Mo2C (Pbcn, no. 60), La diffusing by the vacancy mechanism, Mo-site substitution plus Mo vacancy, a < c < b cell convention
functional: r2SCAN
remark: this method missed its lab check
activation energy of diffusion at a fixed vacancy concentration: 1.78 eV